{"compound": "PdMn2KBr8", "space_group": "P-1", "method": "r²SCAN+U+rVV10", "nearest neighbours (Mn–Br) [Å]": 2.44, "nearest neighbours (Pd–Br) [Å]": 2.48, "nearest neighbours (K–Br) [Å]": 3.52}
{"compound": "B8P4Br6", "space_group": "P-1", "method": "r²SCAN+rVV10", "nearest neighbours (B–B) [Å]": 1.65, "nearest neighbours (B–Br) [Å]": 1.91, "nearest neighbours (B–P) [Å]": 1.99}
{"compound": "NpCs6O6", "space_group": "R-3", "method": "r2SCAN", "nearest neighbours (Np–O) [Å]": 2.10, "nearest neighbours (Cs–O) [Å]": 2.84}
{"compound": "InZnPtZr", "space_group": "F-43m", "method": "r2SCAN", "nearest neighbours (Pt–In) [Å]": 2.85, "nearest neighbours (Zr–Pt) [Å]": 2.85, "nearest neighbours (Zr–Zn) [Å]": 2.85}
{"compound": "Pt9Mn2As", "space_group": "P4/mmm", "method": "r2SCAN", "nearest neighbours (Mn–Pt) [Å]": 2.75, "nearest neighbours (Pt–As) [Å]": 2.76, "nearest neighbours (Pt–Pt) [Å]": 2.76}
{"compound": "Sn3Ga", "space_group": "Cmcm", "method": "r2SCAN", "nearest neighbours (Ga–Ga) [Å]": 2.74, "nearest neighbours (Ga–Sn) [Å]": 2.94, "nearest neighbours (Sn–Sn) [Å]": 3.12}
{"compound": "CuRh9Mn2", "space_group": "P4/mmm", "method": "r2SCAN", "nearest neighbours (Mn–Rh) [Å]": 2.67, "nearest neighbours (Rh–Cu) [Å]": 2.67, "nearest neighbours (Rh–Rh) [Å]": 2.67}
{"compound": "Zn5Ir6Zr", "space_group": "Cmmm", "method": "r2SCAN", "nearest neighbours (Ir–Zn) [Å]": 2.57, "nearest neighbours (Zr–Ir) [Å]": 2.70}
{"compound": "GaFe2", "space_group": "Pnma", "method": "r2SCAN", "nearest neighbours (Fe–Ga) [Å]": 2.51}
{"compound": "Au3Ca4Ge", "space_group": "Pmm2", "method": "r2SCAN", "nearest neighbours (Au–Au) [Å]": 2.87, "nearest neighbours (Au–Ge) [Å]": 2.87, "nearest neighbours (Ca–Ge) [Å]": 3.08, "nearest neighbours (Ca–Au) [Å]": 3.09}
{"compound": "K5V3Br12", "space_group": "P-62m", "method": "r²SCAN+U+rVV10", "nearest neighbours (V–Br) [Å]": 2.60, "nearest neighbours (K–Br) [Å]": 3.20}
{"compound": "ZnCo4Ti5", "space_group": "P4/mmm", "method": "r2SCAN", "nearest neighbours (Ti–Co) [Å]": 2.59, "nearest neighbours (Ti–Zn) [Å]": 2.71}